First-principles data

tetragonal Cu₁₂Zn₃Sn (P4/mmm), at 4 GPa; PBEsol; density of states within about 0.4 eV of the Fermi energy: 0.281 states/eV per atom
monoclinic Ba₂UCu₂S₅ (C2/m); PET-OMat-S+D3(BJ) (machine-learned potential); mean atomic volume: 23 Å³ per atom
Tm2O2Te (P-3m1); r2SCAN; density of states within about 0.2 eV of the Fermi energy: 1.061 states/eV per atom; spin polarization near EF: -87.80 %; max. atomic spin moment ms: 1.710 μ_B
tetragonal BaSr₄Ca₄ (I4/mmm); PBEsol+D3 (remark: doubtful: it includes the strain energy of another functional's geometry); E_f: 0.0 eV atom⁻¹